First-principles data

| Formula | Symmetry | Case | Theory | Result |
|---|---|---|---|---|
| Al3InAs4 | Pmn21 | - | r²SCAN+rVV10 | shear modulus 39 GPa; Young's modulus 99 GPa |
| Mg3WO6 | R3 | temperature: 300 | Boltzmann equation in PET-MAD, on a structure that the potential relaxed and DFT didn't | share of the lattice thermal conductivity that is tunnelling between modes at 300 K by the Boltzmann equation in a learned potential 5.91 %; share of the heat-carrying phonons' scattering that is by four-phonon collisions at 300 K by the Boltzmann equation in a learned potential 3.8 %; free path beyond which half of the heat is carried at 300 K by the Boltzmann equation in a learned potential 31.3 nm; lattice thermal conductivity along a at 300 K by the Boltzmann equation in a learned potential 6.61 W/(m K); lattice thermal conductivity along b at 300 K by the Boltzmann equation in a learned potential 6.61 W/(m K); lattice thermal conductivity along c at 300 K by the Boltzmann equation in a learned potential 6.10 W/(m K) |
| AlSi4As | P3m1 | - | r²SCAN+rVV10 | bulk modulus 89 GPa |
| HfCsO2F(101) | P4/mmm | - | r²SCAN+rVV10 | ionization energy 5.53 eV |
| BiSn5Rh6(011) | P21/m | - | r2SCAN | work function 4.44 eV |
| Al4PbBaO8 | Pm | - | r2SCAN | calculated band gap 4.61 eV |
| Zn2HgRb2GeTe6(001) | C2/c | - | r2SCAN | ionization energy 4.44 eV |
| BeMn2B7 | Pm | - | r2SCAN | energy of formation -0.19 eV/atom |